Calculated properties

Task: estimate the r2SCAN+rVV10 result for Pb6MgGe7O21 (R-3).
Answer: energy of formation -1.79 eV/atom

Q: What does PBE give for LaAsSe (Pnma)?
A: The energy of formation is -1.52 eV/atom.